- the reaction TaCl5* → TaCl4* + Cl* on Al-terminated Al3Ta(110) precovered with 5.0 C2H5 per nm², 1.4 nm² cell: optB88-vdW//rev-vdW-DF2 (remark: the same calculation in rev-vdW-DF2 missed its lab check on clean surfaces' barriers; the layer rearranges into a higher form than its reference, and a lower one may exist; no saddle was found on the path; it binds differently on the clean surface) gas-referenced peak energy of the proposed pathway relative to that on the bare surface 2.35 eV